DFT (PBE) run on Sn₄SeS₃ in Pm-3m, no. 221 finished: maximum zone-centre vibrational frequency of the computational cell = 102.3 cm^-1
DFT (PBEsol) run on ScGa₃O₆ in R-3, no. 148 finished: Debye temperature from elastic constants = 593.5 K